Simulation summary

Crystal, System, Method, Remark, O(film)–Ni(electrode) contacts per unit interface area [per nm²], Minimum distance between O in the film and Ni in the electrode [Å], Interatomic distance averaged over O(film)···Ni(electrode) contacts [Å], Ti(film)–Ni(electrode) contacts per unit interface area [per nm²], Minimum distance between Ti in the film and Ni in the electrode [Å], Interatomic distance averaged over Ti(film)···Ni(electrode) contacts [Å]
"NiAl(001)/PbZr0.5Ti0.5O3(001)/NiAl(001) capacitor (P4mm film, Ni-terminated electrodes) under short-circuit boundary conditions", "17 cation planes thick, ending in (Zr,Ti)O2, ordered alloy, CsCl-type NiAl strained to fit the film, abrupt single-domain model, at the interface that the polarization points toward", r2SCAN+rVV10, not checked against measurements, 12.6, 2.01, 2.01, 12.6, 2.63, 2.63